an O vacancy with added 2 H near the interface of amorphous Al2O3 on amorphous InGaZnO4, 5.1 Å into the amorphous Al2O3 from interface 2
functional: r²SCAN
remark: one site in one model; the passivant doesn't stay bonded at the defect; this method missed its lab check
O–H interatomic distance, q = +4: 0.970 angstrom
harmonic O-H stretch frequency at charge +4: 3656 cm^-1
anharmonic O–H stretch-mode frequency at charge state +4: 3456 cm^-1
harmonic O-D bond-stretching wavenumber, charge state q = +4: 2662 cm^-1
anharmonic O-D stretching frequency, charge state +4: 2556 cm^-1

oxygen vacancy (V_O) after addition of H and F, in the interfacial region of amorphous SiO2 on amorphous InGaZnO4 (model 2), 1.7 angstroms inside the SiO2 (amorphous) from interface 1
functional: r²SCAN
remark: one site in one model; the defect moves or rebonds away from this site; this method missed its lab check
O–H interatomic distance, q = +2: 0.978 angstrom
harmonic O-H stretch frequency at charge +2: 3580 cm^-1
anharmonic O–H stretch-mode frequency at charge state +2: 3389 cm^-1
harmonic O-D bond-stretching wavenumber, charge state q = +2: 2606 cm^-1
anharmonic O-D stretching frequency, charge state +2: 2505 cm^-1

Sn on Zn's site with added H near the interface of amorphous Al2O3 on amorphous InGaZn4O7, 6.8 Å into the amorphous InGaZn4O7 from interface 1
functional: r²SCAN
remark: one site in one model; this method missed its lab check
O–H interatomic distance, q = +3: 0.969 angstrom
harmonic O-H stretch frequency at charge +3: 3697 cm^-1
anharmonic O–H stretch-mode frequency at charge state +3: 3519 cm^-1
harmonic O-D bond-stretching wavenumber, charge state q = +3: 2692 cm^-1
anharmonic O-D stretching frequency, charge state +3: 2596 cm^-1

V_O with added H near the a-HfO2/a-InGaZn4O7 interface, 6.7 angstroms inside the InGaZn4O7 (amorphous) from interface 1
functional: r²SCAN
remark: one site in one model; the passivant doesn't stay bonded at the defect; its depth differs with its charge; this method missed its lab check
O–H interatomic distance, q = +3: 0.978 angstrom
harmonic O-H stretch frequency at charge +3: 3514 cm^-1
anharmonic O–H stretch-mode frequency at charge state +3: 3288 cm^-1
harmonic O-D bond-stretching wavenumber, charge state q = +3: 2558 cm^-1
anharmonic O-D stretching frequency, charge state +3: 2439 cm^-1

Ga_In + H near the interface of amorphous HfO2 on amorphous In2O3, 3.1 angstroms inside the In2O3 (amorphous) from interface 1
functional: r²SCAN
remark: one site in one model; this method missed its lab check
O–H interatomic distance, q = +3: 0.985 angstrom
harmonic O-H stretch frequency at charge +3: 3369 cm^-1
anharmonic O–H stretch-mode frequency at charge state +3: 3094 cm^-1
harmonic O-D bond-stretching wavenumber, charge state q = +3: 2453 cm^-1
anharmonic O-D stretching frequency, charge state +3: 2308 cm^-1